transition-state theory on rev-vdW-DF2//r²SCAN+rVV10 predicts that the reaction O-H* + Si(nPr)Cl3 → O-Si(nPr)Cl2* + HCl (Si(nPr)Cl3 = trichloro(propyl)silane) on non-crystalline SiO2 with 4.1 surface OH groups per square nanometer (1.45 nm² cell, gas at 10 Pa) (remark: not checked against measurements; one patch of a glass that a learned potential made; the slab has a lower form) has a −k_B d ln k_des/d(1/T) of the gaseous product at 250 °C of 0.38 eV and a lg(k_des/s⁻¹) for gaseous product desorption, T = 250 °C of 11.5. DD-PBE0 predicts that interstitial O in amorphous In-Ga-Zn oxide (In:Ga:Zn = 5:1:3) (at a site where it rests at charge 0 as a peroxide ion, with O bonded to Zn at 2.03 Å, In at 2.18 Å, In at 2.65 Å, and O bonded to In at 2.10 Å, In at 2.16 Å, Fermi level at the conduction band minimum, against ½O2) (remark: a learned potential made the glass; not checked against measurements, and a related check on crystals missed; one site in one model) has a formation energy at charge 0 of 1.14 eV and a formation energy at charge -2 of -0.81 eV. HISS predicts that Ag interstitial near the amorphous HfO2/amorphous In3GaZn2O8 interface (0.5 Å into the amorphous In3GaZn2O8 from interface 2, bonded to 4 O at charge +3, bonded to 3 O + 1 Zn at charge +1) (remark: one site in one model; includes a wider rearrangement of the stack; the same calculation in HSE06 missed its lab check) has a (+3/+2) charge transition level above the VBM of amorphous In3GaZn2O8 of 1.00 eV and a (+2/+1) charge transition level above the VBM of amorphous In3GaZn2O8 of 1.25 eV. RPBE on rescaled r²SCAN geometries gives chlorine interstitial migration in TaN (P-62m) (at rest Cl takes a site of N and pushes that atom out) (remark: not checked against measurements; the small cell strains the interstitial, raising its energy; the small cell strains the saddle, raising its energy; a lower path may have been missed) a migration energy for three-dimensional diffusion excluding zero-point energy of 3.71 eV and a 3D diffusion barrier with r2SCAN zero-point correction of 3.71 eV. HSE predicts that an O vacancy in amorphous In-Zn oxide (In:Zn = 5:1) (174-atom sample no. 5) (remark: a learned potential made the glass; not checked against measurements; the RPA puts such levels lower in energy; corrected for the glass's own relaxation; the neutral vacancy may ionise in a larger cell) has an E_C − ε(+2/0) with each charge state at its lowest-energy site of -0.59 eV. a collision-limit estimate on ωB97M(2)//PBE0-D3(BJ) predicts that the gas-phase reaction Zr(NMe2)3(OEt) → Zr(NMe2)2(OEt) + NMe2 (remark: not checked against measurements) has a maximum possible log10 k∞ at 200 °C, k∞ in s⁻¹ of -21.3, a maximum possible log10 k∞ at 300 °C, k∞ in s⁻¹ of -14.2 and a maximum possible log10 k∞ at 400 °C, k∞ in s⁻¹ of -9.3. ωB97X-D3(BJ) gives gaseous SiH2(iBu)⁻ (singlet, anion of: dihydrido(isobutyl)silicon) a Hirshfeld charge on Si of -0.33 e, a q_Hirshfeld of each terminal H on the central Si of -0.15 e and a Hirshfeld charge on the isobutyl ligand of -0.36 e. r²SCAN predicts that near-interfacial V_O defect containing 2 added F atoms, a-HfO2 on a-InGa3Zn2O8 (1.0 Å into the amorphous HfO2 from interface 1) (remark: one site in one model; includes a wider rearrangement of the stack; a lower structure may be missing; not checked against measurements) has a reaction energy of passivation with F2 as the atomic reservoir, E_F at midgap of amorphous InGa3Zn2O8 (negative if exothermic) of -6.33 eV and an energy change on passivating with 2 HF and liberating H2 (negative if exothermic), E_F at mid-gap of amorphous InGa3Zn2O8 of -0.70 eV. r²SCAN gives amorphous gallium zinc oxide (Ga:Zn = 1:5 in atomic ratio) with interstitial hydrogen (charge -1, with H bonded to Zn at 1.67 Å, Zn at 1.74 Å, Zn at 2.22 Å, and 2.41 Å from the nearest O) (remark: a learned potential made the glass; this method's wavenumbers just missed their lab check) a highest harmonic wavenumber of H of 1468 cm⁻¹ and a net charge on H by Bader partitioning of -0.44 e. LAK on r²SCAN geometries gives an In atom (bonded to 5 O; 2.66 Å from the defect) at interstitial H (charge -1; as a hydroxyl; nearest metals Zn at 2.5 Å, Zn at 2.5 Å, Zn at 2.6 Å, In at 2.7 Å and In at 2.7 Å) in amorphous In-Ga-Zn-O (In:Ga:Zn = 2:1:3) (remark: such values missed their lab check, which had only other elements; a learned potential made the glass; metals trap two of the electrons, and in HSE06 such forms are almost never as stable as charge +1; includes a lasting rearrangement of the glass) an indium-115 quadrupolar coupling C_Q of -309 MHz. B3LYP-D4/C-PCM gives H2PO4⁻-assisted hydrolysis of the Si–N bond in Si(NHSiH3)2(OH)-NHSiH3 (a silicon nitride cluster model) in aqueous solution (3 further explicit waters, etchant at 1 mol/L, associative path) (remark: this method missed its lab check; ωB97M-V's Si-N barriers are far below those from measured etch rates) a Gibbs free energy at 25 °C of the upper point relative to the lower point (points taken from the ωB97M-V barrier) of 70.7 kJ mol⁻¹. HISS predicts that amorphous indium gallium oxide (3:1 In:Ga) with one O replaced by F (at an O site originally bonded to In at 2.14 Å, In at 2.19 Å, In at 2.28 Å) (remark: a learned potential made the glass; not checked against measurements; one site in one model) has an O vacancy filling energy relative to ½F2 (q = 0 empty, q = +1 filled, E_F at the CBM, negative if exothermic) of -4.96 eV and an O vacancy filling energy relative to ½F2 (q = +2 empty, q = +1 filled, E_F at the CBM, negative if exothermic) of -5.27 eV. r²SCAN+rVV10 gives the reaction Br(g) → Br(surface) on Br-covered Ru(0001) at a coverage of 5.3 Br atoms/nm², starting from the clean surface (0.76 nm² cell) (remark: this method missed its lab check) a mean ΔE_rxn from zero up to this coverage of -3.97 eV. r²SCAN+rVV10 predicts that freestanding monolayer h-BN with Pd substituted at the N site (remark: not checked against measurements) has a formation energy when neutral (from fcc Pd and N2 gas) of 7.31 eV. RPBE//rev-vdW-DF2 predicts that Rh(acac)3* decomposition to Rh(acac)2* and acac* over Rh(211) (acac: acetylacetonate) (remark: DFT didn't follow the whole path) has an activation energy from the adsorbed reactant of 2.02 eV and a transition-state energy referenced to the vapour-phase reactant of 2.05 eV. ωB97M-V/SMD//B3LYP-D4 with no outer waters predicts that [Ca(C2H4NO2)(H2O)5]+ in water (pentagonal bipyramidal, singlet, ligand bound by 2 carboxyl O; ligand, in any protonation state: glycinate) has a WBI of the Ca–O bond to the ligand's carboxyl group of 0.06 and a WBI(Ca–OH₂) of 0.06.